Calculated properties

Formula, Symmetry, Theory, Result
BrH₃K₄, "P3̄m1, No. 164", r2SCAN+SOC, valence-band spin splitting 0.00 meV; valence-band spin-splitting coefficient α 0.00 eV Å; spin splitting ΔCB 0.00 meV; conduction-band spin-splitting constant α 0.00 eV Å
CuPSe3, P42/mnm, r2SCAN+SOC, valence-band spin splitting 0.00 meV; valence-band spin-splitting coefficient α 0.00 eV Å; spin splitting ΔCB 0.00 meV; conduction-band spin-splitting constant α 0.00 eV Å
Cu₂O₇Sr₄, "P2₁/c, No. 14", r2SCAN+SOC, valence-band spin splitting 0.00 meV; valence-band spin-splitting coefficient α 0.00 eV Å; spin splitting ΔCB 0.00 meV; conduction-band spin-splitting constant α 0.00 eV Å
ordered Ge₀.₅Si₀.₅, "C2/m, No. 12", r2SCAN+SOC, valence-band spin splitting 0.00 meV; valence-band spin-splitting coefficient α 0.00 eV Å; spin splitting ΔCB 0.00 meV; conduction-band spin-splitting constant α 0.00 eV Å
LaIn2AlSe6, C2/c, r2SCAN+SOC, valence-band spin splitting 0.00 meV; valence-band spin-splitting coefficient α 0.00 eV Å; spin splitting ΔCB 0.00 meV; conduction-band spin-splitting constant α 0.00 eV Å
AlO₆ScY₂, "P2₁/c, No. 14", r2SCAN+SOC, valence-band spin splitting 0.00 meV; valence-band spin-splitting coefficient α 0.00 eV Å; spin splitting ΔCB 0.00 meV; conduction-band spin-splitting constant α 0.00 eV Å
Br₄Cs₅H, "I4/mmm, No. 139", r2SCAN+SOC, valence-band spin splitting 0.00 meV; valence-band spin-splitting coefficient α 0.00 eV Å; spin splitting ΔCB 0.00 meV; conduction-band spin-splitting constant α 0.00 eV Å
BaMo₂O₈Tl₂, "R3̄m, No. 166", r2SCAN+SOC, valence-band spin splitting 0.00 meV; valence-band spin-splitting coefficient α 0.00 eV Å; spin splitting ΔCB 0.00 meV; conduction-band spin-splitting constant α 0.00 eV Å
ClLi₁₀N₃, "P6̄m2, No. 187", r2SCAN+SOC, valence-band spin splitting 9 meV; spin splitting ΔCB 0.00 meV
Li₅P₃Th, "Cmcm, No. 63", r2SCAN+SOC, valence-band spin splitting 0.00 meV; valence-band spin-splitting coefficient α 0.00 eV Å; spin splitting ΔCB 0.00 meV; conduction-band spin-splitting constant α 0.00 eV Å
Ba₂S₆Th, "P4₂/nmc, No. 137", r2SCAN+SOC, valence-band spin splitting 0.00 meV; valence-band spin-splitting coefficient α 0.00 eV Å; spin splitting ΔCB 0.00 meV; conduction-band spin-splitting constant α 0.00 eV Å
BrPSe, "P2₁/c, No. 14", r2SCAN+SOC, valence-band spin splitting 0.00 meV; valence-band spin-splitting coefficient α 0.00 eV Å; spin splitting ΔCB 0.00 meV; conduction-band spin-splitting constant α 0.00 eV Å
C₉H₁₅NO₂, "P1, No. 1", r2SCAN+SOC, valence-band spin splitting 0.00 meV; spin splitting ΔCB 0.00 meV
K4BeO3, P-1, r2SCAN+SOC, valence-band spin splitting 0.00 meV; valence-band spin-splitting coefficient α 0.00 eV Å; spin splitting ΔCB 0.00 meV; conduction-band spin-splitting constant α 0.00 eV Å
Br₄I₂PdRb₂, "I4/mmm, No. 139", r2SCAN+SOC, valence-band spin splitting 0.00 meV; valence-band spin-splitting coefficient α 0.00 eV Å; spin splitting ΔCB 0.00 meV; conduction-band spin-splitting constant α 0.00 eV Å
CuLaSe₃Sr, "Pnma, No. 62", r2SCAN+SOC, valence-band spin splitting 0.00 meV; valence-band spin-splitting coefficient α 0.00 eV Å; spin splitting ΔCB 0.00 meV; conduction-band spin-splitting constant α 0.00 eV Å